- MoF5* → MoF4* + F* on Mo(110) precovered with 10.7 H/nm², slab area 1.12 × 10⁻¹⁴ cm² per cell: harmonic transition-state theory on rev-vdW-DF2 (remark: this method missed its lab check on clean surfaces' barriers; may be too fast, as any rise to the separated fragments isn't counted) log10 of the reactive sticking coefficient at 300 °C, neglecting site blocking by the layer 0.0
- RhH(CO)4* → Rh(CO)4* + H* on Rh(111) already carrying 6.0 × 10¹⁴ NH/cm², slab area 1.01 × 10⁻¹⁴ cm² per cell: harmonic transition-state theory on rev-vdW-DF2 (remark: this method missed its lab check on clean surfaces' barriers; the layer rearranges into a higher form than its reference, and a lower one may exist; may be too fast, as any rise to the separated fragments isn't counted) log10 of the reactive sticking coefficient at 300 °C, neglecting site blocking by the layer 0.0
- the reaction Ru(cymene)(chd)* → Ru(cymene)* + chd* on Ru(10-15) precovered with 11.8 H per nm², 1.69 nm² cell, chd: 1,3-cyclohexadiene, cymene: p-cymene: harmonic transition-state theory on RPBE//rev-vdW-DF2 (remark: the barrier may be far too high, as the path may not begin at the reactant's lowest pose; may be too fast, as any rise to the separated fragments isn't counted) log10 of the reactive sticking coefficient at 300 °C, neglecting site blocking by the layer -11.8
- reaction AlH3(N(CH3)3)* → AlH3* + N(CH3)3* on Ir(111) precovered with 3.1 acac per nm², 1.61 nm² cell, acac: acetylacetonate: harmonic transition-state theory on rev-vdW-DF2 (remark: this method missed its lab check on clean surfaces' barriers; the layer has a lower arrangement that the search missed; the barrier may be far too high, as the path may not begin at the reactant's lowest pose; the layer rearranges into a higher form than its reference, and a lower one may exist; the search may have missed a lower arrangement of the layer; any barrier to entering the layer is left out; only an estimate, as no saddle converged; may be too fast, as any rise to the separated fragments isn't counted) log10 of the reactive sticking coefficient at 300 °C, neglecting site blocking by the layer 0.0